{"formula": "C", "sg": "Fd-3m", "case": "Ge on C's site next to Mg on C's site, charge -1, spin 1/2, about Cs symmetry, nucleus: C with 4 C at 1.52 to 1.55 Å, 4.27 Å from the atom with the most spin", "xc": "r2SCAN on HSE06 geometries", "remark": "in a test radical the isotropic part was over 25% off the all-electron value", "¹³C isotropic hyperfine parameter a_iso [MHz]": 21.8, "¹³C anisotropic hyperfine parameter b (A∥ = a + 2b) [MHz]": 1.15}
{"formula": "4H-SiC", "case": "rhenium replacing silicon (Re(Si)), 4H polytype, charge +1, spin 1, on the quasi-cubic site of Si, about C3v symmetry, nucleus: C with 3 Si at 1.90 to 1.91 Å and 1 Re at 1.99 Å, 1.99 Å from the atom with the most spin", "xc": "r2SCAN on HSE06 geometries", "remark": "in a test radical the isotropic part was over 25% off the all-electron value", "¹³C isotropic hyperfine parameter a_iso [MHz]": -9.86, "¹³C anisotropic hyperfine parameter b (A∥ = a + 2b) [MHz]": -0.95}